Simulation summary

LiBiO3 in R-3 | vdW-DF-cx (remark: doubtful) | directionally averaged hole effective mass (harmonic mean): 2.938 m_0
Ca4SbBiO in I4mm | DFT-r2SCAN | directionally averaged hole effective mass (harmonic mean): 0.259 m_0 | VRH shear modulus G: 33.33 GPa | Young's modulus (Voigt–Reuss–Hill average): 80.87 GPa | elastic stiffness c11: 105.7 GPa | elastic stiffness c12: 25.82 GPa
Hf2GeSiO8 in I-4 | DFT-PBE | directionally averaged hole effective mass (harmonic mean): 1.512 m_0
SrPbO2 in Pma2 | PW91 | directionally averaged hole effective mass (harmonic mean): 0.308 m_0
NiV2O6, 2D sheet, biaxially strained in plane by +1.5% | DFT-PBEsol | directionally averaged hole effective mass (harmonic mean): 2.349 m_0 | max. atomic spin moment ms: 1.460 μ_B | energy difference ΔE with respect to the unstrained lattice: 1.324 meV per atom | mean in-plane 2D stress (positive = tensile): 1.100 N/m
MnAl2Te4 in Fmm2, under biaxial strain of -2.4% in the (001) plane | DFT-PBE (remark: doubtful) | directionally averaged hole effective mass (harmonic mean): 0.346 m_0
Mg4SnGeSi2N8 in P1 | DFT-PBEsol | directionally averaged hole effective mass (harmonic mean): 1.691 m_0
BaPbTi2O6 in Amm2 | DFT-PBEsol (remark: doubtful) | directionally averaged hole effective mass (harmonic mean): 0.921 m_0
Al3PAsSb in Cm | PBE+D3(BJ) (remark: doubtful) | directionally averaged hole effective mass (harmonic mean): 0.412 m_0
Bi2InSbS6 in R3m | rVV10 | directionally averaged hole effective mass (harmonic mean): 0.701 m_0
goethite (HFeO2) | PBEsol+U | directionally averaged hole effective mass (harmonic mean): 1.361 m_0 | max. atomic spin moment ms: 4.167 μ_B; vs experiment: ordered moment = 3.8 μB (goethite, for Fe)
Pb2TiSnO6 in P4/mmm | r2SCAN+rVV10 | directionally averaged hole effective mass (harmonic mean): 0.529 m_0
Si3GeO8 in R-3, under biaxial strain of +3% in the (0001) plane | rev-vdW-DF2 | directionally averaged hole effective mass (harmonic mean): 1.277 m_0
SbSeI in Pnma, uniaxial strain ∥ [100]: +1% | PBEsol+D3(BJ) (remark: doubtful) | directionally averaged hole effective mass (harmonic mean): 0.597 m_0
WMoS4, 2D sheet, biaxially strained in plane by +1.5% | GLLB-SC | directionally averaged hole effective mass (harmonic mean): 2.168 m_0
CdPbSeTe in Pmm2 | PBE+D3(BJ) | directionally averaged hole effective mass (harmonic mean): 0.519 m_0
GaBPAs in R3m | DFT-PBEsol | directionally averaged hole effective mass (harmonic mean): 0.218 m_0 | VRH shear modulus G: 73.54 GPa | Young's modulus (Voigt–Reuss–Hill average): 177.3 GPa | elastic stiffness c11: 199.3 GPa | elastic stiffness c12: 47.36 GPa
BaAg2O2 in I41/amd, +1% biaxial strain in the (110) plane, other dimensions held | DFT-PBEsol (remark: doubtful: the differences between the cells may be largely numerical noise or rounding) | directionally averaged hole effective mass (harmonic mean): 0.581 m_0
cinnabar (HgS) in P3_221 | GLLB-SC | directionally averaged hole effective mass (harmonic mean): 1.330 m_0
Ge3SiO8 in C2/m | DFT-PBEsol | directionally averaged hole effective mass (harmonic mean): 1.274 m_0
InGa3O6 in Cm, -3% (010) biaxial strain, out-of-plane dimension fixed | DFT-PBE (remark: doubtful) | directionally averaged hole effective mass (harmonic mean): 1.322 m_0 | energy difference ΔE with respect to the unstrained lattice: 23.35 meV per atom
GeSiO4 in P2_1/c | GLLB-SC | directionally averaged hole effective mass (harmonic mean): 1.488 m_0
ScGa2AlN4 in P-42m, under biaxial strain of -1% in the (001) plane | DFT-PBEsol | directionally averaged hole effective mass (harmonic mean): 1.562 m_0 | energy difference ΔE with respect to the unstrained lattice: 1.612 meV per atom | ⟨σ∥⟩ (tension positive): -2.126 GPa
Ga2AlP3 in C222, under biaxial strain of -3% in the (010) plane | DFT-PBE | directionally averaged hole effective mass (harmonic mean): 0.291 m_0 | energy difference ΔE with respect to the unstrained lattice: 16.90 meV per atom | ⟨σ∥⟩ (tension positive): -4.369 GPa
In3GaAlP5 in Cm | DFT-PBE | directionally averaged hole effective mass (harmonic mean): 0.184 m_0
MgTa2O6 in P-421m | RPBE | directionally averaged hole effective mass (harmonic mean): 2.197 m_0
LaLuAl2O6 in I-42m, at a pressure of 6 GPa | PBE+D3(BJ) | directionally averaged hole effective mass (harmonic mean): 1.082 m_0
Hf2ZrS6, 2D sheet, biaxially strained in plane by +1% | DFT-PBEsol | directionally averaged hole effective mass (harmonic mean): 0.243 m_0 | energy difference ΔE with respect to the unstrained lattice: 2.087 meV per atom | mean in-plane 2D stress (positive = tensile): 0.939 N/m
YAlN2 in R-3m | DFT-PBE | directionally averaged hole effective mass (harmonic mean): 0.443 m_0
MgCd2S3 in P6_3mc, +2% (10-10) biaxial strain, out-of-plane dimension fixed | DFT (LDA) | directionally averaged hole effective mass (harmonic mean): 0.377 m_0 | energy difference ΔE with respect to the unstrained lattice: 7.777 meV per atom | ⟨σ∥⟩ (tension positive): 2.521 GPa
cubic HfO2, at a pressure of 3 GPa | WC | directionally averaged hole effective mass (harmonic mean): 0.719 m_0
CaGa2S4 in Cccm | DFT-PBEsol (remark: doubtful) | directionally averaged hole effective mass (harmonic mean): 0.717 m_0